Computed values

Si: silicon with 1 C and 2 N added, and 1 Si removed, structure ec7232 was studied in PBEsol, where its net change in energy since the start equals -1.62 eV. HfO2: polar orthorhombic HfO2 with 1 O and 2 Ti added, and 2 Hf removed, in charge state −2, structure 93fdd1 was studied in r2SCAN, where its net change in energy since the start equals -0.34 eV.